r2SCAN+D3(BJ)-ATM predicts that BaLuO6Br (space group P312) has a calculated minimum direct band gap of 1.683 eV.